Simulation summary

Calculations on Hf3TiO8 (space group P4/mmm) (same cell size and shape as Hf3ZrO8) with GGA-PBE yield an average nearest-neighbor distance of 2.200 Å and a mean distance between the titanium site and the 8 closest atoms of 2.178 Å. With rev-vdW-DF2, we obtain for WMoS2Te2 (space group P3m1) (+6.75% shear deformation between [1-100] and [11-20]) an average nearest-neighbor distance of 2.508 Å, a shortest bond length from S to its first coordination sphere of 2.409 Å and a distance from S to its farthest first-shell neighbor of 2.464 Å. Calculations on HfNbCN (space group P3m1) (same cell size and shape as HfZrCN) with GGA-PBE yield an average nearest-neighbor distance of 2.292 Å and a mean distance between the niobium site and the 6 closest atoms of 2.295 Å. Calculations on Mn3Zn2In (space group P4/mmm) (same cell size and shape as Mn3Zn2Al) with GGA-PBE yield an average nearest-neighbor distance of 2.592 Å and a mean distance between the indium site and the 12 closest atoms of 2.776 Å. Calculations on SnSi3O8 (space group C2) (same cell size and shape as GeSi3O8) with GGA-PBE yield an average nearest-neighbor distance of 1.657 Å and a mean distance between the tin site and the 4 closest atoms of 1.958 Å. Calculations on W2HfSnSe8 (space group C2/m) (same cell size and shape as W2HfSnS8) with GGA-PBEsol yield an average nearest-neighbor distance of 2.541 Å and a mean distance between the selenium site and the 3 closest atoms of 2.582 Å. Calculations on GaAl2PAs2 (space group Cm) (same cell size and shape as InAl2PAs2) with GGA-PBEsol yield an average nearest-neighbor distance of 2.454 Å and a mean distance between the gallium site and the 4 closest atoms of 2.486 Å. With GGA-PBE, we obtain for Hf2ZrN2 (space group R-3m) (+2.4% biaxial strain in the (10-10) plane, other dimensions held) an average nearest-neighbor distance of 2.272 Å, a shortest bond length from Zr to its first coordination sphere of 2.325 Å and a distance from Zr to its farthest first-shell neighbor of 2.353 Å.